{"formula": "Pb4SnS4Se", "sg": "Cm", "case": "(010) surface, 4.2 Å film", "xc": "DFT-r2SCAN", "surface formation energy [J/m^2]": 0.18}